Calculated properties

Compound & Space group & System & Method & Remark & Result \\
\hline
intermetallic FeCo$_{15}$Ni$_{4}$ & P4/mmm, no. 123 & external pressure of 7.5 GPa & MEAM (force field) & - & V/N 10.7 Å^3/atom \\
FrAgSnCl$_{2}$F$_{4}$ & C2, no. 5 & +1.6% biaxial strain parallel to (001) & DFT (PBEsol) & - & V/N 25.7 Å^3/atom \\
TaNb$_{3}$AsP$_{3}$ & Cm, no. 8 & -4.5% biaxial strain parallel to (001) & DFT (PBEsol) & - & average DOS within approximately ±0.2 eV of the Fermi level 0.135 states/eV per atom; energy difference ΔE with respect to the unstrained lattice 68.97 meV/atom; half-trace of the in-plane stress tensor (compression negative) -15.83 GPa \\
C$_{3}$H$_{5}$N$_{9}$ & P-1, no. 2 & +1% biaxial strain parallel to (001) & HSE06+D3 & - & theoretical direct band gap 4.813 eV; energy difference ΔE with respect to the unstrained lattice 0.066 meV/atom; half-trace of the in-plane stress tensor (compression negative) 0.477 GPa \\
intermetallic CrCo$_{3}$ & Pmmn, no. 59 & - & PBEsol+SOC & doubtful & theoretical E$_{g}$ 0.00 eV \\
indium copper antimonide (InCuSb) & F-43m, no. 216 & - & OFR2 & doubtful & average band velocity magnitude at E$_{F}$ 9.757 10⁵ m/s \\
Mg5Zn & Amm2 & - & r2SCAN meta-GGA & - & average DOS within approximately ±0.2 eV of the Fermi level 0.307 states/eV per atom \\
barium titanium lead oxide (BaTiPb$_{2}$O$_{6}$) & P4mm, no. 99 & - & r2SCAN meta-GGA & - & m$_{h}$* (harmonic average over directions) 1.653 mₑ \\